First-principles data

crystal; case; theory; remark; initial-state In 1s binding-energy shift (relative to its element's mean in the defect-free film) [eV]; initial-state In 1s binding-energy shift (relative to the same atom without the defect) [eV]
a-In-Zn-O (cation ratio In:Zn = 2:1); "In atom (bonded to 6 O; 4.00 Å from the defect) at an O vacancy (charge +2; the missing O was bonded to 3 In; nearest metals In at 2.0 Å, In at 2.5 Å, In at 3.4 Å, In at 3.5 Å and In at 3.7 Å)"; r²SCAN; "not checked against measurements; a learned potential made the glass; without the cell's charged background, about 0.2 eV higher per unit of positive charge; with the core hole its sign may differ"; -0.19; -0.03
amorphous In-Ga oxide (In:Ga = 2:1); "In atom (bonded to 5 O; to 6 O without the defect; 3.71 Å from the defect) at interstitial H (charge -1; as H on metal; nearest metals Ga at 1.6 Å, In at 2.3 Å, In at 2.9 Å, In at 3.5 Å and In at 3.6 Å)"; r²SCAN; "not checked against measurements; a learned potential made the glass; usually not the lowest form at this charge; includes a lasting rearrangement of the glass; without the cell's charged background, about 0.2 eV higher per unit of positive charge; with the core hole its sign may differ"; -0.17; 0.12
amorphous form of In2O3; "In atom (bonded to 6 O; 3.50 Å from the defect) at an O vacancy holding one H (charge -1; as H on metal; the missing O was bonded to 4 In; nearest metals In at 1.9 Å, In at 2.2 Å, In at 2.4 Å, In at 2.4 Å and In at 3.4 Å)"; r²SCAN; "not checked against measurements; a learned potential made the glass; it may ionize in a larger cell; metals trap two of the electrons, and in HSE06 such forms are almost never as stable as charge +1; includes a lasting rearrangement of the glass; without the cell's charged background, about 0.2 eV higher per unit of positive charge; with the core hole its sign may differ"; -0.01; -0.03